{"compound": "BiAl₃Te₃(0001)", "space_group": "#166", "method": "r2SCAN+rVV10", "E_vac − E_VBM [eV]": 5.3}
{"compound": "CaBe₄SiP₂(10-14)", "space_group": "#166", "method": "r²SCAN", "E_vac − E_VBM [eV]": 3.5}